Computed values

(100) Ba1 O3 Pd1 surface (C2/m, No. 12), 9.7 Å film by r2SCAN -> electron affinity (EA) 2.17 eV
As2 Ge3 P1 (C2/m, No. 12), two-dimensional crystal, 1 layer by HSE06+D3(BJ) -> electron affinity (EA) 3.56 eV
Ag4SiSe4 (Cm), (010) surface, 17.6 Å film by r2SCAN+D3(BJ) -> electron affinity (EA) 5.29 eV
ordered SnS1.5Se0.5 (C2/m, No. 12), two-dimensional crystal, 2 layers by PBEsol+D3 -> electron affinity (EA) 5.24 eV
Na2PtTe2 (Cmc21), (100) surface, 7.8 Å film by PBEsol -> electron affinity (EA) 3.37 eV
(001) Mg1 S1 surface (P42/mnm, No. 136), 10.2 Å film by revTPSS -> electron affinity (EA) 2.64 eV
(11-20) Bi2 O6 U1 surface (P-3m1, No. 164), 3.9 Å film by HISS -> electron affinity (EA) 2.83 eV
Mg2Cd3Te5 (I-4m2), (100) surface, 9.2 Å film by HSE06 -> electron affinity (EA) 3.41 eV
O6 S2 Sr1 (R3, No. 146), two-dimensional crystal, 4 layers by r2SCAN -> electron affinity (EA) 2.03 eV
(100) ordered In0.5Ga0.5S0.5Se0.5 surface (Pmn21, No. 31), 9.7 Å film by HSE06 -> electron affinity (EA) 4.35 eV
Mg2SSe (Pmmn), (010) surface, 21.3 Å film by PBEsol -> electron affinity (EA) 3.10 eV
(110) ordered BeSe0.5Te0.5 surface (I-42d, No. 122), 5.7 Å film by HSE03 -> electron affinity (EA) 4.11 eV